Calculated properties

Compound; Space group; Functional; Remark; Result
silicon containing 10^17.5 In atoms/cm³ and 10^20 Sn atoms/cm³ as grown in a 10^−3 bar hydrogen ambient at 1000 °C; -; VASP (PBEsol with hybrid band edges); in holes, at the solubility limit; log10 doping limit (cm⁻³) 16.68
Cs2PdBr4; P4/mmm; DFT (r2SCAN); -; r2SCAN high-frequency relative permittivity 2.87
HfIrGa; Pnma; a learned potential, which relaxed it where DFT didn't; -; "volume of the structure optimised with an ML potential alone 16.87 A^3/atom; formation energy after relaxation with a machine-learned potential only -0.853 eV per atom; energy above hull after MLIP-only relaxation 55 meV atom⁻¹"
Eu2BeSiF2; R3m; hybrid DFT (HSE06); -; ΔH_f -2.08 eV per atom